Calculated properties

Zr12CuIn3 [P4/mmm] by r2SCAN → E_f -0.20 eV/atom
Zr4NbFe5 [P4/mmm] by r2SCAN → E_f -0.01 eV/atom
SrLa2Sn9 [P4/mmm] by r2SCAN → E_f -0.50 eV/atom
Co4RhAl5 [P4/mmm] by r2SCAN → E_f -0.66 eV/atom
Sc6Mg3O [R-3m] by r2SCAN → E_f -0.60 eV/atom
Cs2KInH6 [Fm-3m] by r2SCAN → E_f -0.22 eV/atom
Au5As [P4/mmm] by r2SCAN → E_f 0.12 eV/atom
KAg2BiCl6 [R3] by r2SCAN+rVV10 → E_f -1.22 eV/atom
NaOsF8 [P4/nmm] by r2SCAN → E_f -1.99 eV/atom
Sr8Rh3NbO16 [I-42m] by r2SCAN → E_f -2.50 eV/atom
BaMnCuAs2 [I-4m2] by r2SCAN → E_f -0.80 eV/atom
Ba3In3Al [C2/m] by r2SCAN → E_f -0.51 eV/atom
K2NpSnCl8 [P2/m] by r2SCAN+U → E_f -1.88 eV/atom
Sc3Pd2Ag3 [P-62m] by r2SCAN → E_f -0.54 eV/atom
Gd2W2O9 [P-1] by r2SCAN → E_f -2.96 eV/atom; vs experiment: Gd2W2O9 (P21/c): formation enthalpy = -3795 kJ/mol (298 K)
Cu2PdO4 [P-1] by r2SCAN → E_f -0.56 eV/atom